First-principles data

Compound, System, Functional, Remark, Result
"clean, 2×1-reconstructed (001) face of silicon", "band of the Si-H stretch of SiH bonded to Ge and two Si (one mode per cell) at the reacting site after the step SiH2Cl2(g) → SiHCl2* + H* (at the two atoms of one dimer (bare Si and bare Ge)), A_cell = 2.4 nm²", GGA-PBEsol, the product may have lower forms, ν̃_harm 2096 cm⁻¹
NH2-functionalized (101) face of α-cristobalite SiO2 (4.9 groups/nm²), "band of the rock of CH3 bonded to Si (the 2nd highest in wavenumber of 3 such; 2 modes per cell) at the reacting site after the step N-H* + SiMe3(NMe2) → N-SiMe3* + HNMe2, A_cell = 1.6 nm²", rev-vdW-DF2, such values missed their lab check in r2SCAN+rVV10; one of several forms of this termination; the product may have lower forms, intensity-weighted harmonic frequency ΣI_iω_i/ΣI_i 760 cm⁻¹